First-principles data

[transition-state theory on r2SCAN+rVV10] a-TiO2 with a surface OH coverage of 4.1 per nm², reaction O-H* + Ru(tmm)(CO)3 → O-Ru(CO)3(tmm·H)* (Ru(tmm)(CO)3 = tricarbonyl(trimethylenemethane)ruthenium) at a full inhibitor layer of 3-hexyne (bound by hexyne + H* → C6H11*; 2.7 per nm²), in-plane cell area 1.46 nm², pressure of the gas 10 Pa (remark: not checked against measurements; one patch of a glass that a learned potential made; the product can fall back, so it assumes a further step that takes 1 s; with estimated vibrations): log10 of the site-normalised net rate (s⁻¹) at 150 °C, parallel reactions not considered = -21.5, log10 of the site-normalised net rate (s⁻¹) at 250 °C, parallel reactions not considered = -20.0, log10 of the site-normalised net rate (s⁻¹) at 350 °C, parallel reactions not considered = -19.1
[transition-state theory on HSE06-D3(BJ)//r2SCAN+rVV10] amorphous Si3N4 with 4.3 NH2 and 4.3 NH per nm², reaction N-H* + HfCl4 → N-HfCl3* + HCl at a full inhibitor layer of methanesulfonic acid (bound by MeSO3H + NH2* → CH3SO3* + NH3; 3.4 per nm²), 1.16 nm² cell, gas at 10 Pa (remark: not checked against measurements; its edge-sharing tetrahedra may be unusually reactive; one patch of a glass that a learned potential made; the slab has a lower form; with estimated vibrations): log10 of the site-normalised net rate (s⁻¹) at 150 °C, parallel reactions not considered = -13.4, log10 of the site-normalised net rate (s⁻¹) at 250 °C, parallel reactions not considered = -8.4, log10 of the site-normalised net rate (s⁻¹) at 350 °C, parallel reactions not considered = -6.2
[transition-state theory on optB88-vdW//r2SCAN+rVV10] pristine Mo(110), reaction MoCl5 → MoCl4* + Cl* at a full inhibitor layer of C6H6 (bound by C6H6 → C6H5* + ½ H2; 2.6 per nm²), in-plane cell area 1.54 nm², pressure of the gas 10 Pa (remark: not checked against measurements; an upper limit; other bonds change too; the adsorbed precursor is ionized, so this holds only at about one per cell; the inhibitors move aside, over an unknown barrier; with estimated vibrations): log10 of the site-normalised net rate (s⁻¹) at 250 °C, parallel reactions not considered = 4.1, log10 of the site-normalised net rate (s⁻¹) at 400 °C, parallel reactions not considered = 4.1, log10 of the site-normalised net rate (s⁻¹) at 550 °C, parallel reactions not considered = 3.9
[transition-state theory on optB88-vdW//r2SCAN+rVV10] a-SiO2 with a surface OH coverage of 4.1 per nm², reaction O-[C5H13O2Si]* + MoF6 → O-MoF5* + [C5H13O2Si]F at a full inhibitor layer of trimethoxy(propyl)silane (bound by Si(nPr)(OMe)3 + H* → SiC5H13O2* + CH4O; 2.8 per nm²), less one molecule per cell,, in-plane cell area 1.45 nm², pressure of the gas 10 Pa (remark: not checked against measurements; from a constrained structure, not a true saddle; one patch of a glass that a learned potential made; the separated products may be too high; the slab has a lower form; with estimated vibrations): log10 of the site-normalised net rate (s⁻¹) at 250 °C, parallel reactions not considered = -12.4, log10 of the site-normalised net rate (s⁻¹) at 400 °C, parallel reactions not considered = -9.8, log10 of the site-normalised net rate (s⁻¹) at 550 °C, parallel reactions not considered = -8.0
[transition-state theory on r2SCAN+rVV10] amorphous Al2O3 with 7.2 OH per nm², reaction [C6H6N]* + Mo(cht)(CO)3 → [C6H6N]Mo(cht)(CO)2* + CO (Mo(cht)(CO)3 = tricarbonyl(cycloheptatriene)molybdenum) at a full inhibitor layer of aniline (bound by aniline + OH* → C6H6N* + H2O; 4.5 per nm²), less one molecule per cell,, 1.11 nm² cell, gas at 10 Pa (remark: not checked against measurements; a spectator ligand has slipped on or left its metal; from a constrained structure, not a true saddle; one patch of a glass that a learned potential made; the slab has a lower form; with estimated vibrations): log10 of the site-normalised net rate (s⁻¹) at 150 °C, parallel reactions not considered = -21.4, log10 of the site-normalised net rate (s⁻¹) at 250 °C, parallel reactions not considered = -17.7, log10 of the site-normalised net rate (s⁻¹) at 350 °C, parallel reactions not considered = -15.2
[transition-state theory on optB88-vdW//r2SCAN+rVV10] bare Cu(111), reaction Hf(NMe2)4 → C8H23HfN4* + H* (by C-H scission; Hf(NMe2)4 = tetrakis(dimethylamido)hafnium) at a full inhibitor layer of 2,2,6,6-tetramethyl-3,5-heptanedione (enol) (bound by Hthd → C11H19O2* + ½ H2; 1.3 per nm²), 1.48 nm² cell, gas at 10 Pa (remark: not checked against measurements; assumes that the H is carried off; the inhibitors move aside, over an unknown barrier; with estimated vibrations): log10 of the site-normalised net rate (s⁻¹) at 150 °C, parallel reactions not considered = -4.2, log10 of the site-normalised net rate (s⁻¹) at 250 °C, parallel reactions not considered = -4.4, log10 of the site-normalised net rate (s⁻¹) at 350 °C, parallel reactions not considered = -4.5
[transition-state theory on rev-vdW-DF2//r2SCAN+rVV10] Si(100)-2×1:H, with a single H on every dimer atom, reaction Si-H* + Hf(NMe2)4 → Si-NMe2* + HfH(NMe2)3 (Hf(NMe2)4 = tetrakis(dimethylamido)hafnium) at a full inhibitor layer of butylphosphonic acid (bound by BuPO3H2 + H* → PC4H10O3* + H2; 5.1 per nm²), in-plane cell area 1.18 nm², pressure of the gas 10 Pa (remark: not checked against measurements; a surface atom is drawn up, over an unknown barrier; from a constrained structure, not a true saddle; other bonds change too; the final products' energy is unknown; with estimated vibrations): log10 of the site-normalised net rate (s⁻¹) at 150 °C, parallel reactions not considered = -65.8, log10 of the site-normalised net rate (s⁻¹) at 250 °C, parallel reactions not considered = -54.2, log10 of the site-normalised net rate (s⁻¹) at 350 °C, parallel reactions not considered = -46.4
[transition-state theory on rev-vdW-DF2//r2SCAN+rVV10] bare W(110), reaction Hf(NMe2)4 → Hf(NMe2)3* + NMe2* (Hf(NMe2)4 = tetrakis(dimethylamido)hafnium) at a full inhibitor layer of ethanethiol (bound by EtSH → C2H5S* + ½ H2; 6.1 per nm²), 1.48 nm² cell, gas at 10 Pa (remark: not checked against measurements; from a constrained structure, not a true saddle; the final products' energy is unknown; the inhibitors move aside, over an unknown barrier; with estimated vibrations): log10 of the site-normalised net rate (s⁻¹) at 150 °C, parallel reactions not considered = -50.2, log10 of the site-normalised net rate (s⁻¹) at 250 °C, parallel reactions not considered = -41.9, log10 of the site-normalised net rate (s⁻¹) at 350 °C, parallel reactions not considered = -36.3